First-principles data

crystal & space group & system & method & isotropic ¹⁷O hyperfine coupling a [MHz] & axial ¹⁷O hyperfine coupling b (A∥ = a + 2b) [MHz] & quadrupole coupling eQVzz/h of ¹⁷O [MHz] & net spin on the atom (in its Voronoi cell) [electrons] \\
\hline
InGaZnO4 & P2/m & Hf on In's site next to a vacancy of Ga, Ga and Zn ordered in rows, charge -1, spin 1/2, on the In site with 6 O at a mean 2.19 Å, about C1 symmetry, nucleus: O with 2 Zn at 1.96 Å and 1 Ga at 2.17 Å, with the most spin & DD-PBE0 on HSE06 geometries & -51.0 & -129 & -14.5 & 0.885 \\